Computed values

Compound & Space group & System & Theory & Result \\
\hline
orthorhombic Sr5BaSi2O10 & #42 & - & r2SCAN+D3(BJ) & static permittivity 22 \\
tetragonal GaFeRh2 & #123 & - & r2SCAN+rVV10 & net moment 1.1 μB/atom \\
cubic Cu3HfS4 & #215 & - & r2SCAN+SOC & energy of formation -0.7 eV/atom \\
trigonal YLi2NaP2 & #164 & - & DFT-LDA & calculated smallest direct gap 1.219 eV \\
TaIrGe & F-43m & - & PET-MAD-S 1.6 (machine-learned potential) & energy of formation -0.7 eV/atom \\
BaPbCu4O6 & C2/m & - & HSE06 hybrid DFT & energy of formation -0.9 eV/atom \\
trigonal Ga4P2AsSb & #156 & under uniaxial strain of -2% in the [1-100] direction & GFN1-xTB (tight binding) & volume 24 Å³/atom \\
NbPdGeSi & Pmn21 & - & r2SCAN meta-GGA & density of states within about 0.2 eV of the Fermi level 0.749 states/eV per atom \\